* Li3TiV2O6 [C2/m, No. 12]: r2SCAN density 4.15 g/cm3, E_hull (compound itself excluded from the hull) 20 meV atom⁻¹, E_coh per atom 5.66 eV per atom, density of states at the Fermi level 0.11 per eV per atom
* HfCuGa [P63/mmc, No. 194]: PBEsol density 11.00 g/cm3, E_hull (compound itself excluded from the hull) 35 meV atom⁻¹, density of states at the Fermi level 0.73 per eV per atom
* YCuSi [P63/mmc]: PBEsol density 5.55 g/cm3, E_hull (compound itself excluded from the hull) -45 meV atom⁻¹, density of states at the Fermi level 0.44 per eV per atom
* Mn11Ge8 [Pnma, No. 62]: r2SCAN density 7.35 g/cm3, E_hull (compound itself excluded from the hull) 27 meV atom⁻¹, E_coh per atom 3.66 eV per atom, density of states at the Fermi level 0.45 per eV per atom; vs experiment: density = 7.39 g/cm³ (orthorhombic, X-ray)
* ScPd5 [P6/mmm, No. 191]: r2SCAN density 9.35 g/cm3, E_hull (compound itself excluded from the hull) 266 meV atom⁻¹, E_coh per atom 4.43 eV per atom, density of states at the Fermi level 0.79 per eV per atom
* Bi2Cd3Al2Te3 [R3m, No. 160]: r2SCAN+rVV10 density 5.93 g/cm3, E_hull (compound itself excluded from the hull) 13 meV atom⁻¹, E_coh per atom 2.70 eV per atom
* nickelic oxide [R-3c, No. 167]: r2SCAN density 6.17 g/cm3, E_coh per atom 4.63 eV per atom, density of states at the Fermi level 0.32 per eV per atom; vs experiment: Ni2O3 (phase not stated): density = 4.8 g/cm³
* Cu3Au-type HfRh3: r2SCAN density 13.47 g/cm3, E_hull (compound itself excluded from the hull) -94 meV atom⁻¹, E_coh per atom 6.45 eV per atom, density of states at the Fermi level 0.80 per eV per atom
* Sc2NiP [Amm2, No. 38]: r2SCAN density 4.47 g/cm3, E_hull (compound itself excluded from the hull) -15 meV atom⁻¹, E_coh per atom 5.12 eV per atom, density of states at the Fermi level 0.48 per eV per atom
* BaHf4Se8 [R-3m, No. 166]: r2SCAN+rVV10 density 6.52 g/cm3, E_hull (compound itself excluded from the hull) 18 meV atom⁻¹, E_coh per atom 5.54 eV per atom, density of states at the Fermi level 0.32 per eV per atom
* Ba2ZnN2 [I4/mmm, No. 139]: r2SCAN density 5.43 g/cm3, E_hull (compound itself excluded from the hull) -55 meV atom⁻¹, E_coh per atom 3.64 eV per atom
* Hf3Be2B4 [C2/m, No. 12]: r2SCAN density 10.27 g/cm3, E_hull (compound itself excluded from the hull) 16 meV atom⁻¹, E_coh per atom 6.52 eV per atom, density of states at the Fermi level 0.26 per eV per atom
* Ca7Ni12VO32 [P1, No. 1]: r2SCAN+U density 4.49 g/cm3, E_hull (compound itself excluded from the hull) 80 meV atom⁻¹
* Sb2TeSe2 [R3m, No. 160]: r2SCAN+D4 density 6.01 g/cm3, E_hull (compound itself excluded from the hull) 10 meV atom⁻¹
* Sc4CS2 [Cmmm, No. 65]: r2SCAN+rVV10 density 3.33 g/cm3, E_hull (compound itself excluded from the hull) 45 meV atom⁻¹, E_coh per atom 5.90 eV per atom, density of states at the Fermi level 0.43 per eV per atom
* BYF [C2/m, No. 12]: r2SCAN+rVV10 density 5.11 g/cm3, E_hull (compound itself excluded from the hull) -2 meV atom⁻¹, E_coh per atom 6.12 eV per atom; vs experiment: density = 4.97 g/cm³ (monoclinic, single crystal)
* Sr6BiO8 [Fm-3m]: r2SCAN density 5.33 g/cm3, E_hull (compound itself excluded from the hull) 34 meV atom⁻¹, E_coh per atom 5.01 eV per atom, density of states at the Fermi level 0.20 per eV per atom
* cubic barium thorium oxide: r2SCAN density 7.24 g/cm3, E_hull (compound itself excluded from the hull) 110 meV atom⁻¹, E_coh per atom 6.83 eV per atom; vs experiment: density = 7.63 g/cm³ (cubic perovskite, theoretical density)
* Cs3PdBr5 [P4/mbm, No. 127]: r2SCAN+rVV10 density 4.33 g/cm3, E_hull (compound itself excluded from the hull) 26 meV atom⁻¹, E_coh per atom 3.09 eV per atom
* Pb6(BAs4O16)(AsO4) [P-4]: r2SCAN density 6.36 g/cm3, E_hull (compound itself excluded from the hull) -3 meV atom⁻¹, E_coh per atom 4.48 eV per atom; vs experiment: Pb6(AsO4)(B(AsO4)4) (phase not stated): density = 6.476 g/cm³ (single crystal, X-ray density)
* Hf24Mo8C32N [P1, No. 1], spin polarisation off: r2SCAN density 11.69 g/cm3, E_coh per atom 7.64 eV per atom, density of states at the Fermi level 0.207 per eV per atom
* BaPdP2O7 [Pnma, No. 62]: r2SCAN density 4.32 g/cm3, E_hull (compound itself excluded from the hull) -23 meV atom⁻¹, E_coh per atom 5.35 eV per atom
* pyrochlore neodymium dititanate: r2SCAN density 6.00 g/cm3, E_hull (compound itself excluded from the hull) 44 meV atom⁻¹; vs experiment: Nd2Ti2O7 (P21/m): density = 5850 kg/m³, or 5.85 g/cm³
* Zn2NBr [Pnma, No. 62]: r2SCAN+rVV10 density 5.24 g/cm3, E_hull (compound itself excluded from the hull) -100 meV atom⁻¹, E_coh per atom 2.93 eV per atom
* Cu2HfSe3 [Cc]: r2SCAN density 6.56 g/cm3, E_hull (compound itself excluded from the hull) 150 meV atom⁻¹, E_coh per atom 4.35 eV per atom
* La2Cu2Al [Immm, No. 71]: r2SCAN+rVV10 density 6.49 g/cm3, E_hull (compound itself excluded from the hull) 8 meV atom⁻¹, E_coh per atom 4.38 eV per atom, density of states at the Fermi level 0.97 per eV per atom
* Ge12Sb6NTe24 [Cm, No. 8], spin polarisation off: r2SCAN+rVV10 density 6.14 g/cm3, E_coh per atom 3.01 eV per atom, density of states at the Fermi level 0.369 per eV per atom
* GeAs2Se4 [Cm, No. 8]: rev-vdW-DF2 density 5.56 g/cm3, E_hull (compound itself excluded from the hull) 6 meV atom⁻¹
* Ti32C24ON8 [Cm], no spin: r2SCAN density 5.03 g/cm3, E_coh per atom 6.99 eV per atom, density of states at the Fermi level 0.246 per eV per atom
* CdSe2O5 [C2/c, No. 15]: r2SCAN+rVV10 density 4.96 g/cm3, E_hull (compound itself excluded from the hull) -2 meV atom⁻¹, E_coh per atom 3.64 eV per atom
* ScInTe3 [R-3m, No. 166], spin polarisation off: r2SCAN density 5.14 g/cm3, E_coh per atom 3.57 eV per atom
* Fe11Rh5 [P4/mmm]: r2SCAN density 9.14 g/cm3, E_hull (compound itself excluded from the hull) 4 meV atom⁻¹, E_coh per atom 5.09 eV per atom, density of states at the Fermi level 0.35 per eV per atom